First-principles data

DFT (r2SCAN) predicts that Y₆AmO₁₂ (R-3) has an average net Bader charge per Y atom of 2.24 e, an average net Bader charge per Am atom of 2.52 e and an average net Bader charge per O atom of -1.33 e.
r2SCAN+rVV10 gives SiTeI (C2/m) an average net Bader charge per Si atom of 0.97 e, an average net Bader charge per Te atom of -0.46 e and an average net Bader charge per I atom of -0.50 e.
DFT (r2SCAN) gives Y₂Cu₄Ga₃Ge (P-4m2) an average net Bader charge per Y atom of 1.73 e, an average net Bader charge per Cu atom of -0.54 e, an average net Bader charge per Ga atom of -0.28 e and an average net Bader charge per Ge atom of -0.46 e.
r2SCAN+rVV10 gives WNBr₃ (P-1) an average net Bader charge per W atom of 2.31 e, an average net Bader charge per N atom of -1.08 e and an average net Bader charge per Br atom of -0.41 e.